Computed values

1. vacuum-separated ZrO2 (001) slab containing 6 cation layers and constructed from the monoclinic structure (space group P21/c), 2×1 cell, bare, doped with 2 Nd for Zr and 1 O vacancy per 54 Å² cell, dopants in the middle layers: r2SCAN+rVV10 (remark: not checked against measurements; the doped film is only metastable; includes a rearrangement of a face) ΔE_sol for host + hexagonal Nd2O3 → Nd-doped host + monoclinic ZrO2 0.287 eV per Nd, size of the change in the vacuum-level discontinuity caused by doping 0.56 eV